Calculated properties

- YHBrI, neutral vacant H site (Vac_H) in a sheet, 36-atom cell: vdW-DF2 (remark: doubtful) IP 4.36 eV
- (112̄0)-oriented AgInSe₂ surface [P3m1], 6.4 Å film: GGA-PBEsol IP 5.34 eV
- LaRuSbO6 [P312], (11-20) surface, 5.3 Å film: HSE06 hybrid DFT IP 6.70 eV
- (112̄0)-oriented Cd₅SSeTe₃ surface [R3m], 6.7 Å film: GGA-PBEsol IP 5.43 eV
- (112̄0)-oriented In₃Al₂P₃Sb₂ surface [R3m], 6.3 Å film: AM05 IP 4.87 eV
- (110)-oriented Al₂GeTe surface [I4̄2d], 6.3 Å film: MS-PBEl IP 4.93 eV
- BeSnSb₂, slab model of the (110) surface, about 11 Å thick (on the ordered crystal's own axes), with As for the outermost Sb: HSE06 hybrid DFT IP 5.01 eV
- HgTeCl [P-1], sheet, 4 layers: r2SCAN+D3(BJ)+SOC IP 5.50 eV
- GaAl4N5 [I-4], (100) surface, 10.4 Å film: HSE06 hybrid DFT IP 6.48 eV
- Nb₃TeI₇ [P3m1], two-dimensional crystal, 1 layer: rVV10 (remark: doubtful) IP 4.88 eV
- Ge₄SSe₃, Te substitutional on Se (Te_Se) (site 1 of 2) in a sheet, 16.7% Te: GGA-PBEsol IP 4.28 eV
- (0001)-oriented AcAt₃ surface [P6₃/m], 9.8 Å film: GGA-PBEsol IP 5.56 eV
- La2NiTiO6 [R-3], (11-20) surface, 5.6 Å film: GGA-PBEsol (remark: not the ground state) IP 4.72 eV
- (110)-oriented SnHg₃Se₄ surface [Pmn2₁], 11.4 Å film: HSE06 hybrid DFT IP 5.03 eV
- Cu2GeS3 [Cmc21], (100) surface, 11.0 Å film: r2SCAN meta-GGA IP 5.10 eV
- (010)-oriented CsRb₂LaF₆ surface [C2/m], 7.0 Å film: HSE06 hybrid DFT IP 7.85 eV